Computed values

When a kink in the {100}-microfaceted close-packed step (A step) on the (111) surface of platinum (Fm-3m, cubic) (7-fold coordinated Pt site (neighbors within 3.32 Å) on vicinal (9 7 13) with 9.3 Å wide terraces and a kink–kink distance of 6.9 Å, no reconstruction) is calculated with DFT-PBEsol, the outward displacement from the bulk site (normal to the vicinal surface) is -0.19 Å, the mean change in its bond lengths from the bulk is -2.6 % and the centre of its occupied d states (relative to the Fermi level) is -2.64 eV.